When Rb2AgFeCl6 in Fm-3m is calculated with r2SCAN+U+rVV10, the net magnetic moment is 0.0 μB per atom. We ran r2SCAN on ZnCu2CoSc4 in R-3m, #166 and found that its formation energy is -0.3 eV per atom. We ran r2SCAN shifted to the HSE06 gap on Ag3SeF in P2_1/c, #14 and found that its refractive index at long wavelengths is 2.97, its electronic permittivity is 8.84, its refractive index at 589 nm is 3.39, its birefringence at long wavelengths is 0.255, its birefringence at 589 nm is 0.577 and its onset of direct absorption at 1 per μm is 0.82 eV. We ran r2SCAN on Sn4MoTi in I4/mcm, #140 and found that its states at the Fermi level per eV per atom of its element (Ti 3d) is 0.77, its states at the Fermi level per eV per atom of its element (Mo 4d) is 0.46, its states at the Fermi level per eV per atom of its element (Sn 5s) is 0.019 and its states at the Fermi level per eV per atom of its element (Sn 5p) is 0.13. When AlGa4RhY in P4/mmm, #123 is calculated with r2SCAN, the bulk modulus is 98 GPa. When MgPdAgGa in F-43m is calculated with r2SCAN, the colour CIELAB (L*) is 83, the colour CIELAB (a*) is 28, the colour CIELAB (b*) is 32 and the colour CIELAB (C*) is 43. When SnMg2La5 in I4/mmm, #139 is calculated with r2SCAN, the states at Fermi level with spin-orbit coupling is 1.02 per eV per atom. When Zn2Pd6Fe in P4_2/mnm, #136 is calculated with r2SCAN, the nearest neighbours (Fe–Pd) is 2.53 Å and the nearest neighbours (Pd–Zn) is 2.61 Å. When Fe5B2 in Cmmm, #65 is calculated with r2SCAN (remark: metallic, and in good metals electrons carry most of the heat), the electronic thermal conductivity by Wiedemann Franz at 300 K (PBEsol) is 43 W/(m K), the bulk over shear modulus is 1.69, the longitudinal sound speed is 7.12 km/s, the transverse sound speed is 4.10 km/s, the mean sound speed is 4.55 km/s, the Debye temperature is 635 K and the minimum lattice thermal conductivity is 1.9 W/(m K). We ran r2SCAN+rVV10 on C10H10CrO5S in P-1, #2 and found that its electron density of states mass is 12 m_e, its effective density of conduction states at 300 K is 1e+21 per cm³, its distance to the next conduction band is 0.05 eV, its hole density of states mass is 18 m_e, its effective density of valence states at 300 K is 2e+21 per cm³ and its distance to the next valence band is 0.08 eV. When SnBaTe2F in P4/nmm, #129 is calculated with r2SCAN+rVV10, the electrons per atom (filled shells, Te 5s) is 1.8, the band centre from the Fermi level (filled shells, Te 5s) is -10.60 eV, the electrons per atom (filled shells, Te 5p) is 4.5, the band centre from the Fermi level (filled shells, Te 5p) is -1.86 eV, the electrons per atom (filled shells, F 2p) is 5.7 and the band centre from the Fermi level (filled shells, F 2p) is -4.88 eV. We ran r2SCAN on FeSi-type GaPt and found that its calculated band gap with spin-orbit coupling is 0.00 eV. Experiment gives it a band gap of 0 eV (B20, a metal, no gap). We ran r2SCAN on CuMg3O4 in Pm-3m and found that its log moment slope with log volume is 0.97 and its hydrostatic bulk modulus is 175 GPa. We ran r2SCAN on Au3CaGe2 in C2/m, #12 and found that its absorption of a small sphere in water (400 to 700 nm) is 16 μm²/μm³ and its absorption of a small sphere in water (700 to 1350 nm) is 4.7 μm²/μm³. When TaRh9Sn2 in P4/mmm is calculated with r2SCAN, the formation energy is -0.4 eV per atom. We ran r2SCAN on SnS2O6 in P2_1/c, #14 and found that its mean Bader basin volume (Sn) is 9.8 Å³, its mean Bader basin volume (S) is 12.9 Å³ and its mean Bader basin volume (O) is 15.5 Å³.